Computed values

Within r²SCAN, fcc Rh symmetric tilt Σ5 (210)/[001] GB with Ag solute (substitutional at a Rh site 1.9 Å from the GB plane, one solute per 0.81 nm²) (remark: this method missed its lab check) is found to have a segregation energy ΔE_seg from a bulk Rh substitutional site (negative if bound) of -0.44 eV.